Relaxed structures from a DFT study of a Si vacancy near the interface of SiO2 on Si(001) (model 3)

They can include metastable forms and reference structures, such as a clean host or a free molecule. Learned potentials proposed many of the starting structures, and made any amorphous part.

A periodic cell (H6O69Si132, charge -3, net moment 1 μB), relaxed in r2SCAN:
207
Lattice="10.8886 0 0 0 10.8886 0 0.5359 0.1607 30.0152" pbc="T T T"
O 2.786 8.17 0.164
O 8.297 2.675 0.264
Si 4.387 4.088 0.682
Si 1.637 7.078 0.656
Si 3.905 9.287 0.674
Si 1.275 1.273 0.778
Si 7.225 1.539 0.822
Si 7.429 7.356 0.818
Si 9.12 9.08 0.782
Si 9.406 3.744 0.878
Si 2.796 5.384 1.892
Si 8.297 5.485 2.016
Si 0.061 8.179 2.013
Si 5.544 8.181 1.992
Si 2.801 10.887 2.028
Si 5.653 2.746 2.104
Si 8.267 10.813 2.141
Si 10.891 2.579 2.231
Si 4.182 6.742 3.323
Si 4.203 1.358 3.381
Si 1.459 4.058 3.367
Si 9.682 6.761 3.428
Si 1.417 9.531 3.409
Si 6.965 4.124 3.462
Si 6.809 9.535 3.463
Si 9.59 1.226 3.583
Si 2.827 2.711 4.74
Si 2.793 8.115 4.714
Si 8.253 2.682 4.843
Si 0.131 5.401 4.791
Si 5.54 5.451 4.772
Si 8.246 8.136 4.753
Si 5.5 10.899 4.824
Si 0.093 10.796 4.891
Si 1.466 1.343 6.135
Si 4.184 4.076 6.115
Si 4.136 9.486 6.115
Si 6.89 1.316 6.214
Si 9.647 4.044 6.155
Si 1.434 6.795 6.167
Si 6.901 6.8 6.157
Si 9.579 9.446 6.214
Si 5.539 2.732 7.497
Si 10.992 2.671 7.519
Si 2.837 5.442 7.487
Si 8.296 5.425 7.496
Si 5.534 8.19 7.501
Si 2.788 10.851 7.493
Si 10.876 8.057 7.599
Si 8.197 10.768 7.609
Si 4.163 1.365 8.806
Si 1.489 4.055 8.83
Si 6.902 4.104 8.848
Si 1.401 9.487 8.848
Si 9.61 1.299 8.88
Si 4.221 6.785 8.855
Si 9.439 6.784 9.051
Si 6.898 9.341 9.052
Si 11.004 5.41 10.148
Si 5.527 10.923 10.142
Si 2.884 2.747 10.197
Si 8.281 2.739 10.206
Si 5.788 5.659 10.229
Si 2.839 8.183 10.185
Si 10.907 10.774 10.254
Si 7.607 7.524 10.808
Si 9.406 9.29 11.424
Si 1.49 1.331 11.488
Si 6.873 1.385 11.541
Si 4.341 4.184 11.457
Si 1.484 6.77 11.509
Si 4.194 9.602 11.537
Si 9.682 4.098 11.567
Si 5.802 8.242 12.553
Si 8.317 5.666 12.683
Si 11.084 2.714 12.844
Si 2.969 5.483 12.838
Si 10.938 8.116 12.796
Si 8.246 10.834 12.785
Si 5.593 2.834 12.94
Si 2.851 10.955 12.93
Si 9.622 1.319 14.04
Si 4.43 6.97 14.025
Si 1.444 9.444 14.081
Si 1.609 4.086 14.179
Si 7.061 4.274 14.185
Si 6.87 9.542 14.198
Si 4.227 1.455 14.339
Si 9.674 6.778 14.274
Si 8.389 2.74 15.448
Si 2.904 8.182 15.399
Si 10.908 10.753 15.356
Si 11.137 5.418 15.543
Si 5.81 5.791 15.546
Si 8.277 8.214 15.578
Si 5.601 10.935 15.638
Si 3.074 3.007 15.722
O 1.088 0.859 16.12
Si 10.135 3.669 16.721
Si 4.263 4.68 16.783
Si 1.848 6.594 16.797
Si 4.026 9.638 16.834
Si 9.402 9.78 16.848
Si 7.293 1.201 16.855
Si 0.841 2.036 17.196
O 2.357 2.634 17.223
Si 6.936 7.147 17.201
O 3.069 5.657 17.391
O 8.374 10.959 17.398
H 3.1 10.517 17.608
H 9.751 4.035 18.102
O 5.069 4.077 18.083
O 1.11 7.268 18.11
O 6.79 2.028 18.195
O 9.985 9.033 18.215
Si 5.4 8.536 18.325
O 0.34 1.283 18.557
Si 6.342 3.443 18.824
O 7.597 4.477 18.924
O 9.599 6.46 18.932
Si 10.651 7.706 18.869
Si 8.012 6.057 19.081
O 6.017 9.807 19.223
O 4.784 7.532 19.51
Si 10.918 1.253 20.122
O 5.838 3.156 20.333
O 11.096 8.129 20.384
O 9.328 1.179 20.502
O 4.681 0.799 20.716
O 0.643 2.602 20.747
O 7.754 6.348 20.701
Si 5.662 10.402 20.679
O 0.696 10.785 20.736
O 3.254 2.951 20.998
Si 4.586 7.68 21.104
Si 4.733 2.352 21.172
Si 10.938 9.422 21.329
O 1.606 4.961 21.427
O 7.034 10.895 21.369
O 3.067 7.259 21.489
O 4.92 9.218 21.523
Si 8.6 0.222 21.595
Si 1.796 3.339 21.583
O 9.348 9.675 21.573
O 5.545 6.707 21.971
Si 7.042 6.127 22.136
Si 2.356 6.076 22.323
O 6.996 4.568 22.618
O 5.228 2.525 22.716
O 0.759 9.154 22.755
O 8.774 0.876 23.062
O 1.579 2.828 23.101
O 3.49 5.243 23.131
O 7.752 6.955 23.349
O 1.367 6.704 23.434
Si 6.219 3.492 23.556
H 2.036 3.255 23.832
Si 0.676 8.072 23.942
O 10.045 7.733 24.302
O 7.233 2.543 24.385
Si 8.101 1.179 24.489
O 5.351 4.319 24.652
Si 3.941 5.096 24.664
Si 8.592 7.208 24.707
O 7.174 10.8 24.947
O 1.396 8.659 25.247
O 2.761 4.202 25.341
O 4.078 6.55 25.34
O 9.323 1.426 25.518
O 8.718 5.808 25.53
O 7.948 8.36 25.662
O 5.431 8.814 25.753
Si 6.876 9.547 25.948
H 2.859 10.597 25.933
O 0.757 2.681 26.166
Si 4.543 7.636 26.451
Si 2.144 9.428 26.457
Si 2.033 3.555 26.639
Si 10.154 2.218 26.651
O 9.346 3.592 26.977
Si 8.963 5.173 27.007
O 3.228 8.36 27.063
O 3.114 2.595 27.353
O 5.282 4.125 27.431
O 6.918 10.162 27.449
O 1.062 9.927 27.549
O 1.614 4.761 27.613
O 5.393 6.806 27.558
O 10.179 6.003 27.706
O 5.358 1.411 27.755
O 7.589 5.335 27.831
O 10.344 1.165 27.869
Si 4.565 2.791 28.044
Si 6.01 5.413 28.134
Si 6.131 0.199 28.535
Si 0.559 5.496 28.603
Si 11.018 10.751 28.598
O 9.911 9.741 29.211
O 1.357 6.695 29.323
O 5.071 10.155 29.325
H 7.676 7.283 29.395
O 7.191 0.907 29.511
O 4.419 3.088 29.62
O 10.869 4.406 29.628
O 5.752 5.321 29.727
H 2.35 2.407 29.837
O 0.994 0.348 29.856

A periodic cell (H6O69Si132, charge -2), relaxed in r2SCAN:
207
Lattice="10.8886 0 0 0 10.8886 0 0.5359 0.1607 30.0152" pbc="T T T"
O 2.854 8.155 0.162
O 8.355 2.664 0.264
Si 1.702 7.066 0.645
Si 4.456 4.077 0.676
Si 3.976 9.273 0.661
Si 1.34 1.256 0.765
Si 7.289 1.523 0.815
Si 7.513 7.337 0.822
Si 9.201 9.069 0.8
Si 9.466 3.736 0.866
Si 2.867 5.377 1.88
Si 8.367 5.464 2.029
Si 0.159 8.173 2.028
Si 5.627 8.171 1.979
Si 2.883 10.876 2.015
Si 5.722 2.725 2.103
Si 8.342 10.808 2.142
Si 0.076 2.58 2.208
Si 1.534 4.045 3.349
Si 4.275 6.72 3.303
Si 4.285 1.331 3.39
Si 9.759 6.756 3.417
Si 1.547 9.519 3.421
Si 7.037 4.081 3.475
Si 6.886 9.525 3.459
Si 9.68 1.226 3.565
Si 2.901 2.696 4.728
Si 2.969 8.119 4.733
Si 8.324 8.128 4.743
Si 0.211 5.395 4.763
Si 5.603 5.414 4.757
Si 0.207 10.81 4.849
Si 8.327 2.63 4.866
Si 5.594 10.874 4.851
Si 1.57 1.329 6.136
Si 4.261 4.033 6.118
Si 9.73 4.031 6.123
Si 1.578 6.771 6.088
Si 6.95 6.776 6.117
Si 9.686 9.479 6.142
Si 4.341 9.439 6.226
Si 6.997 1.231 6.276
Si 8.347 5.42 7.429
Si 0.161 8.097 7.432
Si 0.179 2.683 7.485
Si 5.612 2.675 7.503
Si 2.903 5.422 7.466
Si 2.915 10.838 7.49
Si 5.821 8.156 7.671
Si 8.321 10.643 7.687
Si 9.659 1.342 8.817
Si 1.486 4.106 8.811
Si 6.952 4.103 8.818
Si 4.244 6.816 8.812
Si 9.47 6.992 8.764
Si 1.465 9.518 8.804
Si 4.302 1.275 8.859
Si 7.678 8.822 9.466
Si 10.916 5.532 10.081
Si 2.886 2.715 10.159
Si 8.275 2.721 10.183
Si 5.592 5.477 10.181
Si 2.85 8.199 10.162
Si 5.74 10.749 10.173
Si 10.996 10.884 10.184
Si 9.375 9.527 11.245
Si 6.942 7.058 11.292
Si 1.479 1.395 11.495
Si 6.814 1.425 11.545
Si 4.208 4.125 11.516
Si 9.623 4.16 11.492
Si 1.425 6.825 11.462
Si 4.164 9.649 11.514
Si 10.8 8.17 12.663
Si 11.008 2.772 12.81
Si 2.842 5.499 12.838
Si 8.231 5.602 12.759
Si 5.53 8.242 12.764
Si 8.188 10.888 12.768
Si 2.792 0.081 12.925
Si 5.509 2.826 12.971
Si 9.557 1.369 14.027
Si 1.309 9.48 14.021
Si 1.518 4.098 14.182
Si 6.924 4.264 14.243
Si 4.22 6.936 14.156
Si 9.596 6.851 14.23
Si 6.835 9.564 14.197
Si 4.149 1.449 14.361
Si 10.826 10.801 15.342
Si 2.721 8.228 15.43
Si 8.309 2.748 15.453
Si 11.035 5.444 15.51
Si 5.707 5.804 15.605
Si 8.211 8.239 15.59
Si 5.529 10.928 15.639
Si 2.995 3.019 15.726
O 1.025 0.881 16.111
Si 10.049 3.692 16.711
Si 4.162 4.683 16.825
Si 1.727 6.613 16.809
Si 3.932 9.65 16.838
Si 7.207 1.208 16.86
Si 9.338 9.81 16.854
Si 0.761 2.054 17.193
O 2.272 2.661 17.224
Si 6.861 7.176 17.207
O 2.952 5.669 17.374
O 8.296 10.976 17.399
H 3.051 10.579 17.603
O 4.937 4.076 18.138
H 9.667 4.069 18.088
O 1.012 7.261 18.131
O 6.683 2.05 18.172
O 9.924 9.057 18.209
Si 5.321 8.555 18.334
O 11.138 1.304 18.543
Si 6.244 3.454 18.838
O 7.495 4.497 18.885
O 9.506 6.482 18.91
Si 10.561 7.723 18.885
Si 7.927 6.067 19.081
O 5.931 9.836 19.21
O 4.748 7.531 19.514
Si 10.873 1.261 20.12
O 5.797 3.15 20.355
O 11.012 8.137 20.392
O 9.287 1.189 20.505
O 4.638 0.8 20.749
O 0.622 2.603 20.732
O 7.698 6.339 20.698
Si 5.619 10.407 20.692
O 0.657 10.785 20.706
O 3.223 2.953 21.041
Si 4.554 7.673 21.116
Si 4.699 2.35 21.214
Si 10.905 9.436 21.34
O 1.572 4.96 21.433
O 7.006 10.886 21.353
O 3.035 7.252 21.483
O 4.894 9.21 21.527
Si 8.564 0.239 21.61
Si 1.754 3.34 21.599
O 9.324 9.7 21.613
O 5.514 6.7 21.98
Si 7.01 6.117 22.148
Si 2.329 6.072 22.329
O 6.978 4.555 22.617
O 5.219 2.514 22.746
O 0.77 9.166 22.739
O 8.731 0.92 23.061
O 1.508 2.832 23.112
O 3.467 5.245 23.133
O 7.737 6.942 23.348
O 1.347 6.709 23.437
Si 6.211 3.491 23.579
H 1.976 3.245 23.845
Si 0.67 8.088 23.934
O 10.028 7.772 24.263
O 7.219 2.554 24.428
Si 8.094 1.193 24.511
O 5.346 4.339 24.656
Si 3.929 5.102 24.665
Si 8.598 7.207 24.694
O 7.182 10.796 24.951
O 1.389 8.666 25.242
O 2.763 4.187 25.336
O 4.068 6.553 25.344
O 9.332 1.432 25.524
O 8.771 5.808 25.511
O 7.947 8.343 25.659
O 5.438 8.816 25.768
Si 6.89 9.539 25.949
H 2.879 10.591 25.907
O 0.783 2.662 26.194
Si 2.157 9.432 26.443
Si 4.545 7.635 26.456
Si 2.063 3.542 26.649
Si 10.17 2.215 26.663
O 9.373 3.598 26.983
Si 9.002 5.183 26.994
O 3.229 8.361 27.062
O 3.159 2.594 27.357
O 5.332 4.12 27.43
O 6.965 10.152 27.449
O 1.083 9.944 27.537
O 1.66 4.76 27.616
O 5.395 6.801 27.564
O 10.223 6.009 27.697
O 5.409 1.407 27.756
O 7.624 5.37 27.807
O 10.347 1.159 27.884
Si 4.614 2.786 28.041
Si 6.047 5.417 28.124
Si 6.184 0.194 28.529
Si 0.601 5.502 28.592
Si 11.046 10.752 28.598
O 9.963 9.724 29.229
O 1.4 6.696 29.325
O 5.127 10.145 29.316
H 7.774 7.263 29.397
O 7.247 0.892 29.511
O 4.479 3.08 29.622
O 10.912 4.41 29.616
O 5.818 5.313 29.725
H 2.424 2.384 29.824
O 1.035 0.345 29.854

A periodic cell (H6O69Si132), relaxed in r2SCAN:
207
Lattice="10.8886 0 0 0 10.8886 0 0.5359 0.1607 30.0152" pbc="T T T"
O 2.828 8.21 0.155
O 8.334 2.724 0.251
Si 4.42 4.127 0.637
Si 1.673 7.117 0.608
Si 3.948 9.333 0.627
Si 1.305 1.311 0.716
Si 7.263 1.581 0.779
Si 9.448 3.795 0.834
Si 7.479 7.407 0.776
Si 9.166 9.129 0.765
Si 2.839 5.43 1.856
Si 5.598 8.235 1.948
Si 2.85 0.058 1.971
Si 8.347 5.545 1.974
Si 0.118 8.227 1.985
Si 5.696 2.796 2.066
Si 8.317 10.875 2.115
Si 0.06 2.639 2.179
Si 4.242 1.411 3.335
Si 1.508 4.103 3.328
Si 4.248 6.785 3.266
Si 7.003 4.197 3.404
Si 9.74 6.808 3.392
Si 1.487 9.592 3.357
Si 6.855 9.592 3.423
Si 9.648 1.304 3.535
Si 2.875 2.761 4.711
Si 5.579 5.496 4.735
Si 2.894 8.18 4.651
Si 8.299 8.19 4.7
Si 5.546 0.075 4.783
Si 8.315 2.79 4.779
Si 0.194 5.451 4.757
Si 0.169 10.875 4.817
Si 1.52 1.395 6.106
Si 6.923 1.447 6.112
Si 4.231 4.121 6.091
Si 9.712 4.114 6.14
Si 1.57 6.826 6.07
Si 6.95 6.849 6.097
Si 9.656 9.523 6.104
Si 4.206 9.55 6.097
Si 8.306 0.053 7.432
Si 0.166 8.166 7.422
Si 0.152 2.72 7.501
Si 5.587 2.795 7.491
Si 2.907 5.488 7.486
Si 8.323 5.509 7.482
Si 5.619 8.218 7.484
Si 2.839 10.899 7.474
Si 4.216 1.391 8.783
Si 1.521 4.103 8.809
Si 9.7 6.889 8.807
Si 1.456 9.533 8.828
Si 7.002 9.595 8.807
Si 9.659 1.345 8.858
Si 6.973 4.151 8.855
Si 4.278 6.853 8.867
Si 2.872 2.727 10.206
Si 8.289 2.729 10.205
Si 11.001 5.456 10.179
Si 5.764 5.622 10.243
Si 2.837 8.186 10.189
Si 10.828 10.689 10.216
Si 5.57 10.913 10.174
Si 9.162 9.018 11.34
Si 1.432 1.268 11.476
Si 4.31 4.149 11.522
Si 1.497 6.762 11.534
Si 4.192 9.576 11.537
Si 6.868 1.39 11.559
Si 9.662 4.091 11.561
Si 7.24 7.084 11.602
Si 8.143 10.708 12.742
Si 11.038 2.663 12.839
Si 10.835 8.015 12.775
Si 5.583 8.217 12.846
Si 2.908 5.427 12.894
Si 2.804 10.902 12.93
Si 5.542 2.771 12.987
Si 8.315 5.454 12.956
Si 9.57 1.208 13.981
Si 1.345 9.392 14.054
Si 1.546 4.018 14.209
Si 4.273 6.864 14.206
Si 6.951 4.136 14.343
Si 6.834 9.527 14.307
Si 4.164 1.395 14.363
Si 9.662 6.742 14.382
Si 10.85 10.707 15.363
Si 8.351 2.588 15.458
Si 2.748 8.138 15.47
Si 11.092 5.328 15.61
Si 3.027 2.958 15.749
Si 5.755 5.736 15.664
Si 8.238 8.171 15.653
Si 5.518 10.9 15.706
O 1.041 0.839 16.063
Si 10.07 3.562 16.738
Si 7.237 1.128 16.922
Si 4.203 4.608 16.873
Si 1.771 6.527 16.888
Si 3.919 9.597 16.867
Si 9.377 9.735 16.909
Si 0.801 1.955 17.214
O 2.31 2.568 17.229
Si 6.884 7.125 17.265
O 3.009 5.6 17.434
O 8.316 10.883 17.438
H 3.009 10.506 17.62
H 9.601 3.924 18.089
O 6.767 2.003 18.218
O 4.99 3.979 18.154
O 1.06 7.198 18.192
O 9.978 8.988 18.243
Si 5.321 8.52 18.364
O 11.197 1.164 18.538
Si 6.301 3.397 18.889
O 7.532 4.461 18.918
O 9.547 6.419 18.936
Si 10.604 7.661 18.949
Si 7.967 6.024 19.133
O 5.919 9.817 19.207
O 4.733 7.5 19.521
Si 10.921 1.197 20.126
O 5.846 3.101 20.395
O 9.331 1.141 20.488
O 11.03 8.092 20.45
O 0.673 2.566 20.668
O 7.718 6.33 20.726
Si 5.634 10.38 20.707
O 0.703 10.738 20.744
O 4.658 0.774 20.778
O 3.258 2.947 21.026
Si 4.543 7.647 21.129
Si 4.719 2.325 21.245
O 7.04 10.846 21.329
O 1.579 4.937 21.409
Si 10.935 9.404 21.395
O 3.019 7.244 21.488
O 4.912 9.178 21.532
Si 8.591 0.222 21.612
Si 1.777 3.317 21.569
O 9.357 9.685 21.659
O 5.502 6.658 21.966
Si 7.002 6.104 22.169
Si 2.321 6.048 22.324
O 6.987 4.544 22.629
O 5.218 2.505 22.779
O 0.798 9.135 22.791
O 8.725 0.954 23.039
O 1.513 2.797 23.074
O 3.474 5.23 23.114
O 1.338 6.662 23.444
O 7.69 6.957 23.366
Si 6.212 3.492 23.6
H 1.967 3.212 23.815
Si 0.661 8.033 23.962
O 10.01 7.725 24.244
Si 8.1 1.206 24.498
O 7.222 2.565 24.454
Si 3.929 5.117 24.65
O 5.349 4.358 24.664
Si 8.572 7.207 24.699
O 7.197 10.803 24.929
O 2.76 4.209 25.322
O 4.06 6.576 25.321
O 1.341 8.58 25.305
O 9.341 1.437 25.512
O 8.716 5.805 25.516
O 7.956 8.358 25.671
O 5.442 8.838 25.732
H 2.815 10.572 25.827
Si 6.893 9.556 25.928
O 0.771 2.698 26.172
Si 4.55 7.661 26.422
Si 2.139 9.42 26.431
Si 10.166 2.237 26.641
Si 2.052 3.571 26.625
O 9.36 3.608 26.986
Si 8.979 5.189 26.991
O 3.25 8.393 27.058
O 3.137 2.619 27.349
O 5.31 4.157 27.424
O 6.949 10.181 27.431
O 5.412 6.837 27.531
O 1.656 4.789 27.603
O 1.103 9.961 27.555
O 5.4 1.451 27.74
O 10.203 6.03 27.678
O 7.622 5.372 27.844
O 10.357 1.193 27.874
Si 4.592 2.822 28.019
Si 6.036 5.452 28.103
Si 6.172 0.234 28.495
Si 0.592 5.539 28.556
Si 11.041 10.78 28.575
O 9.938 9.763 29.202
O 1.382 6.741 29.297
O 5.11 10.198 29.299
H 7.732 7.331 29.357
O 7.228 0.93 29.497
O 4.446 3.115 29.609
O 10.917 4.461 29.612
O 5.775 5.372 29.709
H 2.367 2.428 29.755
O 0.988 0.365 29.872

A periodic cell (H6O69Si132, charge +1, net moment 1 μB), relaxed in r2SCAN:
207
Lattice="10.8886 0 0 0 10.8886 0 0.5359 0.1607 30.0152" pbc="T T T"
O 2.827 8.225 0.173
O 8.332 2.742 0.266
Si 4.421 4.144 0.647
Si 1.672 7.132 0.618
Si 3.947 9.348 0.64
Si 1.303 1.325 0.73
Si 7.264 1.597 0.789
Si 9.448 3.811 0.847
Si 7.474 7.423 0.799
Si 9.166 9.149 0.782
Si 2.839 5.449 1.872
Si 2.848 0.072 1.987
Si 8.345 5.558 1.993
Si 0.118 8.244 1.998
Si 5.592 8.251 1.969
Si 5.698 2.813 2.079
Si 8.318 10.899 2.135
Si 0.057 2.654 2.196
Si 4.247 1.424 3.344
Si 1.503 4.125 3.34
Si 4.237 6.805 3.294
Si 7.002 4.209 3.427
Si 9.736 6.83 3.402
Si 1.484 9.609 3.375
Si 6.86 9.606 3.433
Si 9.642 1.334 3.563
Si 2.874 2.776 4.708
Si 2.879 8.2 4.684
Si 8.3 8.207 4.716
Si 5.558 0.088 4.787
Si 8.315 2.819 4.824
Si 0.185 5.478 4.766
Si 5.582 5.516 4.755
Si 0.157 10.887 4.834
Si 1.515 1.414 6.1
Si 6.937 1.437 6.136
Si 4.226 4.135 6.09
Si 1.53 6.858 6.104
Si 6.958 6.87 6.122
Si 9.647 9.536 6.135
Si 4.224 9.564 6.105
Si 9.7 4.18 6.179
Si 2.857 0.042 7.449
Si 8.304 0.043 7.483
Si 0.157 2.755 7.48
Si 5.587 2.798 7.471
Si 2.882 5.497 7.467
Si 0.133 8.191 7.485
Si 5.617 8.227 7.496
Si 8.33 5.579 7.553
Si 4.201 1.427 8.775
Si 9.673 1.386 8.844
Si 1.51 4.125 8.81
Si 6.973 4.136 8.832
Si 4.254 6.847 8.836
Si 1.501 9.551 8.81
Si 6.963 9.606 8.895
Si 9.673 6.988 8.993
Si 5.514 0.073 10.146
Si 8.294 2.737 10.201
Si 2.893 2.779 10.164
Si 11.007 5.439 10.173
Si 5.643 5.503 10.188
Si 2.863 8.2 10.179
Si 0.201 10.94 10.158
Si 8.347 8.463 10.501
Si 6.899 1.349 11.519
Si 1.56 1.381 11.501
Si 4.292 4.101 11.515
Si 1.534 6.745 11.483
Si 4.204 9.584 11.534
Si 9.679 4.077 11.561
Si 6.984 6.86 11.579
Si 8.231 10.527 12.52
Si 11.047 2.651 12.845
Si 5.533 8.174 12.849
Si 2.915 5.395 12.923
Si 8.307 5.427 12.925
Si 11.057 7.942 12.923
Si 2.864 10.927 12.933
Si 5.57 2.738 12.986
Si 9.589 1.087 13.855
Si 1.44 9.439 14.101
Si 1.542 3.999 14.227
Si 4.262 6.833 14.237
Si 6.906 9.47 14.203
Si 6.97 4.107 14.331
Si 4.205 1.388 14.382
Si 9.629 6.747 14.354
Si 8.386 2.505 15.352
Si 10.856 10.695 15.36
Si 2.79 8.127 15.521
Si 11.09 5.333 15.593
Si 5.602 10.863 15.632
Si 5.771 5.705 15.681
Si 8.242 8.166 15.652
Si 3.037 2.939 15.773
O 0.999 0.888 16.032
Si 10.044 3.547 16.673
Si 3.999 9.609 16.849
Si 7.276 1.111 16.88
Si 4.207 4.591 16.897
Si 1.764 6.524 16.908
Si 9.396 9.72 16.913
Si 0.781 1.969 17.222
O 2.301 2.557 17.24
Si 6.899 7.108 17.272
O 3.001 5.582 17.425
O 8.344 10.877 17.433
H 3.104 10.587 17.531
H 9.443 3.902 17.969
O 6.778 2.027 18.129
O 4.985 3.982 18.188
O 1.064 7.178 18.216
O 9.986 8.959 18.236
Si 5.35 8.523 18.386
O 11.164 1.165 18.526
Si 6.31 3.379 18.886
O 7.53 4.454 18.932
O 9.556 6.396 18.939
Si 10.606 7.643 18.971
Si 7.977 6.011 19.156
O 5.943 9.816 19.226
O 4.732 7.501 19.516
Si 10.922 1.197 20.128
O 5.884 3.023 20.381
O 9.335 1.154 20.505
O 11.02 8.086 20.464
O 0.704 2.559 20.645
O 7.729 6.332 20.738
Si 5.642 10.372 20.733
O 0.701 10.728 20.725
O 4.643 0.747 20.798
O 3.285 2.959 21.003
Si 4.543 7.632 21.133
Si 4.728 2.304 21.249
O 7.042 10.86 21.345
O 1.586 4.93 21.411
Si 10.933 9.406 21.404
O 3.017 7.237 21.482
O 4.931 9.156 21.541
Si 8.595 0.232 21.631
Si 1.801 3.312 21.559
O 9.356 9.692 21.659
O 5.5 6.63 21.95
Si 7.003 6.095 22.181
Si 2.317 6.046 22.33
O 6.991 4.533 22.624
O 5.222 2.503 22.779
O 0.799 9.144 22.797
O 8.736 0.956 23.058
O 1.545 2.771 23.056
O 3.469 5.235 23.125
O 1.329 6.669 23.439
O 7.673 6.954 23.38
Si 6.213 3.49 23.606
H 1.98 3.188 23.807
Si 0.652 8.038 23.966
O 9.996 7.732 24.23
Si 8.103 1.21 24.516
O 7.222 2.566 24.462
O 5.349 4.361 24.664
Si 3.93 5.121 24.66
Si 8.566 7.213 24.708
O 7.198 10.809 24.942
O 2.762 4.213 25.334
O 4.066 6.581 25.329
O 1.323 8.577 25.315
O 9.34 1.446 25.532
O 8.72 5.814 25.528
O 7.952 8.363 25.681
O 5.438 8.849 25.745
H 2.797 10.574 25.824
Si 6.89 9.562 25.941
O 0.77 2.709 26.183
Si 4.545 7.67 26.431
Si 2.127 9.422 26.436
Si 2.051 3.581 26.638
Si 10.166 2.25 26.657
O 9.36 3.621 27.006
Si 8.978 5.201 27.005
O 3.24 8.397 27.063
O 3.134 2.631 27.37
O 5.308 4.17 27.439
O 6.948 10.19 27.445
O 5.405 6.85 27.546
O 1.654 4.801 27.615
O 1.097 9.966 27.568
O 10.2 6.043 27.698
O 5.401 1.465 27.759
O 10.36 1.208 27.893
O 7.62 5.389 27.857
Si 4.59 2.836 28.034
Si 6.034 5.468 28.114
Si 6.174 0.246 28.507
Si 0.592 5.552 28.568
Si 11.042 10.792 28.587
O 9.936 9.78 29.223
O 1.384 6.754 29.312
O 5.112 10.213 29.319
H 7.728 7.344 29.381
O 7.229 0.938 29.514
O 4.446 3.129 29.627
O 10.922 4.48 29.635
O 5.775 5.389 29.724
H 2.365 2.451 29.779
O 0.995 0.375 29.885
